Tb₃Pt₂Cd₃ (space group P-62m, no. 189) by r2SCAN → enthalpy of formation -0.88 eV/atom
Ag3MoTe4 (space group P-43m) by r2SCAN+rVV10 → net spin moment 0.12 Bohr magnetons per atom
Ge3As2Te6 (space group R-3m) by r2SCAN+rVV10 → ρ 6.29 g/cm³, energy relative to the most stable decomposition products 32 meV/atom, cohesion energy 3.02 eV/atom [lab value: density = 6.29 g/cm³ (trigonal, X-ray density)]
Zr₃Ti₂Si₃ (space group P6₃/mcm, no. 193) by r2SCAN → rigidity modulus 97 GPa, elastic modulus 236 GPa
Mn₂FeTi₃(PO₄)₆ (space group R3, no. 146) by HSE06 → enthalpy of formation -2.53 eV/atom
Cs₂RuO₄ (space group Pnma, no. 62), (010) face by r2SCAN → surface energy γ 0.24 J/m²
SmCrS₃ (space group Pnma, no. 62) by r2SCAN (remark: 4f moments left out) → net spin moment 0.00 Bohr magnetons per atom
FeB-type MnB (space group Pnma) by r2SCAN → ρ 6.55 g/cm³, energy relative to the most stable decomposition products -80 meV/atom, cohesion energy 5.16 eV/atom, total DOS at the Fermi energy 0.20 per eV per atom [lab value: density = 6.36 g/cm³ (orthorhombic, theoretical density)]